Computed values

MgO(111) pre-hydroxylated to 13.1 bridging OH/nm², with 9.8 OH/nm² subsequently displaced by Cl (0.92 nm² cell) was studied in r2SCAN+rVV10 (remark: a rebuilt layer, which a real surface needn't reach; this coverage is unstable against its neighbours, or a lower structure was missed), where its vacuum level offset between the modified and unmodified surfaces (modified minus unmodified), referenced to the bulk-like region of the slab equals 4.24 eV.